## α-cristobalite SiO2(101) with 4.9 single silanols per nm², C atom (in C2H6GaN; bonded to 3 H and N; one of 2 alike) of the adsorbed product of the step O-Ga(NMe2)2* + H → O-Ga(NMe2)* + HNMe2 (earlier: Ga(NMe2)3 monomer binds at O-H and loses NMe2 as HNMe2), coverage 0.61 per nm²
r2SCAN+rVV10 results
remark: the product may have lower forms
length of the shortest carbon–hydrogen bond: 1.09 angstrom
length of the longest carbon–hydrogen bond: 1.10 angstrom
bond length d(C-N): 1.46 angstrom
z − z(top heavy atom of the adsorbate-free surface): 1.7 angstrom